## a-Si<sub>0.69</sub>Zr<sub>0.18</sub>Al<sub>0.13</sub>O<sub>0.63</sub>N<sub>0.87</sub>
r2SCAN+rVV10 results
remark: a learned potential made the glass; this method failed its lab check; its conductivities tend to be low
AF thermal conductivity at 100 K: 0.409 W/(m·K)
AF thermal conductivity at 150 K: 0.624 W/(m·K)
AF thermal conductivity at 200 K: 0.789 W/(m·K)
AF thermal conductivity at 250 K: 0.913 W/(m·K)
AF thermal conductivity at 400 K: 1.13 W/(m·K)
AF thermal conductivity at 500 K: 1.21 W/(m·K)

## amorphous Co42Fe39B10P9
r²SCAN results
remark: a learned potential made the glass
ρ: 7.72 g/cm³

## amorphous 69ZnO·12.9In<sub>2</sub>O<sub>3</sub>·14SnO<sub>2</sub>·4.1Ga<sub>2</sub>O<sub>3</sub>
r2SCAN with HSE06's shift results
remark: a learned potential made the glass
index of refraction at 633 nm: 2.077

## amorphous Si52B28Ge12Sr8 oxide
r2SCAN+rVV10 results
remark: a learned potential made the glass
Cahill-Pohl lower limit to the thermal conductivity at 300 K: 0.90 W/(m·K)
high-temperature minimum thermal conductivity (Cahill model): 0.99 W/(m·K)
longitudinal sound velocity: 4.83 km/s
S-wave velocity: 2.84 km/s

## amorphous 39.4In<sub>2</sub>O<sub>3</sub>·18.1Ga<sub>2</sub>O<sub>3</sub>·28.3SnO<sub>2</sub>·14.2ZnO
r2SCAN+rVV10 results
remark: a learned potential made the glass; this method failed its lab check; its conductivities tend to be low
AF thermal conductivity at 600 K: 0.905 W/(m·K)

## amorphous Si23Te51Se26
r2SCAN+rVV10 results
remark: a learned potential made the glass
harmonic lattice specific heat C<sub>V</sub> at 500 K: 0.263 J/g·K
harmonic lattice specific heat C<sub>V</sub> at 600 K: 0.265 J/g·K

## amorphous 57.1HfO<sub>2</sub>·25.4SiO<sub>2</sub>·5.8Al<sub>2</sub>O<sub>3</sub>·11.6TiO<sub>2</sub>
r2SCAN+rVV10 results
remark: a learned potential made the glass
Cahill-Pohl lower limit to the thermal conductivity at 300 K: 0.94 W/(m·K)
high-temperature minimum thermal conductivity (Cahill model): 1.1 W/(m·K)
longitudinal sound velocity: 4.87 km/s
S-wave velocity: 2.67 km/s

## a-Ga<sub>11</sub>Ge<sub>19</sub>Se<sub>70</sub>
r2SCAN+rVV10 results
remark: a learned potential made the glass
ρ: 4.319 g/cm³
Young's modulus of elasticity: 18.380 GPa
average coordination number: 2.707
mean bond length: 2.391 Å
formation energy per atom (E<sub>form</sub>): -0.262 eV atom⁻¹

## amorphous 82ZnO·9.3In<sub>2</sub>O<sub>3</sub>·8.7SnO<sub>2</sub>
r2SCAN+rVV10 results
remark: a learned potential made the glass
electronic contribution to the dielectric constant: 4.38
static dielectric constant κ: 14.2

## amorphous 79.8SnO<sub>2</sub>·13.8WO<sub>3</sub>·6.4In<sub>2</sub>O<sub>3</sub>
r2SCAN+rVV10 results
remark: a learned potential made the glass
mean Born charge of In: 3.49 e
mean Born charge of O: -2.11 e
mean Born charge of Sn: 4.23 e
mean Born charge of W: 5.90 e

## amorphous Ge22Sb20S39Se19
r2SCAN+rVV10 results
remark: a learned potential made the glass; its conductivities tend to be high
Cahill-Pohl lower limit to the thermal conductivity at 300 K: 0.33 W/(m·K)
high-temperature minimum thermal conductivity (Cahill model): 0.34 W/(m·K)
longitudinal sound velocity: 2.65 km/s
S-wave velocity: 1.47 km/s

## a-Si<sub>0.91</sub>Sr<sub>0.09</sub>O<sub>0.588</sub>N<sub>0.882</sub>
r2SCAN+rVV10 results
remark: a learned potential made the glass
harmonic lattice specific heat C<sub>V</sub> at 100 K: 0.196 J/g·K
harmonic lattice specific heat C<sub>V</sub> at 150 K: 0.332 J/g·K
harmonic lattice specific heat C<sub>V</sub> at 200 K: 0.454 J/g·K
harmonic lattice specific heat C<sub>V</sub> at 250 K: 0.560 J/g·K
harmonic lattice specific heat C<sub>V</sub> at 300 K: 0.649 J/g·K
harmonic lattice specific heat C<sub>V</sub> at 400 K: 0.784 J/g·K